compound, symmetry, case, theory, remark, e²qQ/h (⁹¹Zr) [MHz]
monoclinic ZrO2, "P2_1/c, monoclinic", "H interstitial complexed with the F interstitial, charge -1, spin 1/2, about C1 symmetry, nucleus: Zr with 7 O at 2.06 to 2.23 Å, 3.42 Å from the atom with the most spin", DD-PBE0 on HSE06 geometries, not checked against measurements; this charge is never the stable one, -25.8